First-principles data

According to r2SCAN+rVV10 on r2SCAN geometries, the recoil ejection of Cl from the surface of slab of Si(100)-(2×1) with the dimer atoms capped by one OH each along one side of the row and one H each along the other, and 0.8 OH per nm² subsequently exchanged for Cl (Cl bonded to 1 surface Si atom and 0.14 Å lower than the highest atom, initial velocity along the outward normal, 1.18 nm² supercell, T = 0 K) (remark: the same calculation in r2SCAN missed its lab check on differences between elements' cohesive energies) has a rigid dissociation energy for loss of neutral Cl (no atoms relaxed) of 4.25 eV.